{"formula": "glassy InAlZnOx (In:Al:Zn = 71:22:7)", "xc": "r2SCAN+rVV10", "remark": "a learned potential made the glass", "mass density [g/cm³]": 6.16}
{"formula": "melt-quenched amorphous Co–Hf–Fe–Zr (72 at.% Co, 13 at.% Hf, 8 at.% Fe and 7 at.% Zr)", "xc": "r2SCAN meta-GGA", "remark": "a learned potential made the glass", "mass density [g/cm³]": 9.761, "mean coordination number": 12.465, "mean bond length [angstrom]": 2.644, "formation energy per atom (E_form) [eV atom⁻¹]": -0.047}
{"formula": "glassy As–Sb–Se (31 at.% As, 15 at.% Sb and 54 at.% Se)", "xc": "a learned potential", "mass density [g/cm³]": 4.590, "atom density [atoms/nm³]": 32.856, "mean coordination number": 2.507}
{"formula": "glassy boron aluminum oxide (B0.65Al0.35O1.5)", "xc": "r2SCAN+rVV10", "remark": "a learned potential made the glass", "mass density [g/cm³]": 2.225, "tensile modulus [GPa]": 56.582, "⟨CN_cation⟩": 3.529, "mean bond length [angstrom]": 1.560, "formation energy per atom (E_form) [eV atom⁻¹]": -2.728}